Calculated properties

Crystal & Case & Functional & Remark & Result \\
\hline
Si-I & indium–vacancy pair, net spin 0 μB at charge +1 and 1 μB at charge 0 & DD-r2SCAN & it has rearranged away from the named sites; such barriers missed their lab check, and real ones can be far lower & Marcus barrier height for hole trapping at the defect with charge 0 0.72 eV \\
low quartz (SiO2) & pair made of the hydrogen interstitial and gallium at the silicon position, net spin 1 μB at charge -1 and 0 μB at charge -2, in a metastable form at charge -1 & HISS & one charge is never the lowest (negative U); the pair isn't bound at some charges; one vibration describes it poorly; the carrier moves to other atoms on the way, and a lower barrier may exist; such barriers missed their lab check, and real ones can be far lower & Marcus barrier height for hole trapping at the defect with charge -2 1.37 eV \\